Calculated properties

According to r2SCAN+rVV10, P2S7Zr (Fddd, no. 70) has a density of 2.62 g/cm³, an energy above competing phases of -16 meV/atom and a cohesive energy of 4.20 eV/atom.

According to r2SCAN, a He interstitial (He(i)) in AlNZr2 MAX phase has a binding energy of one added He atom of -1.67 eV, a volume that one added He atom takes up of 4.5 Å³ and a change of the cell's net moment with one He atom added of 0.00 μB.